Computed values

According to ωB97X-D3(BJ), the transition state of the gas-phase ligand exchange Ir(Me-amd)(CO)2 + AlCl3 → IrCl(CO)2 + Al(Me-amd)Cl2 (singlet path, step 1 of 2; Me-amd: N,N'-dimethylacetamidinate) has an Ir–N distance (bond broken in the reaction) of 2.09 Å, an Ir–N Mayer BO (bond cleaved in the reaction) of 0.57, an Al–Cl distance (bond broken in the reaction) of 2.17 Å, an Al–Cl Mayer BO (bond cleaved in the reaction) of 0.87, an Ir–Cl separation for the bond created by the reaction of 2.59 Å and an Ir-Cl Mayer bond order (bond formed by the reaction) of 0.32.